{"formula": "Mn2SrGe2", "sg": "Fmmm, orthorhombic", "xc": "HSE03", "magnetic moment [μ_B/atom]": 1.63}
{"formula": "(0001) Pd2ScMg2 surface", "sg": "P-3m1, trigonal", "case": "11.0 Å film", "xc": "DFT (PBEsol)", "remark": "doubtful", "electron work function [eV]": 3.44}